HSE03 gives MnNi7 (space group Fm-3m) (remark: without LO-TO splitting) a highest Γ-point phonon frequency of 303 cm^-1.

DFT (PBEsol) gives Rh2CuNi3 (space group Cmmm) (remark: without LO-TO splitting) a highest Γ-point phonon frequency of 294 cm^-1.

r2SCAN+D3(BJ)-ATM predicts that HgHfCl6 (space group R-3) (remark: without LO-TO splitting) has a highest Γ-point phonon frequency of 343 cm^-1.

r2SCAN+rVV10 predicts that HgSbP (space group P3m1, no. 156) (remark: without LO-TO splitting) has a highest Γ-point phonon frequency of 349 cm^-1.

PET-OMat-S (machine-learned potential) gives Nb2IrCo3 (space group R-3m) (on the lattice of Zr2IrCo3) (remark: without LO-TO splitting) a highest Γ-point phonon frequency of 286 cm^-1.

HSE06 hybrid DFT predicts that BaPdZn₂Si (space group I4mm, no. 107) (remark: without LO-TO splitting) has a highest Γ-point phonon frequency of 267 cm^-1.

BLYP predicts that FeS (space group P6₃/mmc, no. 194) (remark: without LO-TO splitting) has a highest Γ-point phonon frequency of 328 cm^-1.

HSE06 hybrid DFT predicts that YAu₅ (space group P4/mmm, no. 123) (remark: without LO-TO splitting) has a highest Γ-point phonon frequency of 168 cm^-1.

r2SCAN meta-GGA predicts that Mg₃AlGaO₆ (space group R3m, no. 160) (remark: without LO-TO splitting) has a highest Γ-point phonon frequency of 723 cm^-1.

HSE06 hybrid DFT gives Pt₂CuGa₂ (space group P3̄m1, no. 164) (remark: without LO-TO splitting) a highest Γ-point phonon frequency of 216 cm^-1.

HSE06 hybrid DFT predicts that NaRuF₆ (space group R3̄, no. 148) (remark: doubtful: it relaxed to a cell whose proportions differ from the given one's by over 8%; without LO-TO splitting) has a highest Γ-point phonon frequency of 686 cm^-1.

DFT (PBEsol) predicts that Ti5MoCo4 (space group P4/mmm) (+1.5% biaxial strain in the (110) plane, other dimensions held) (remark: without LO-TO splitting) has a highest Γ-point phonon frequency of 324 cm^-1.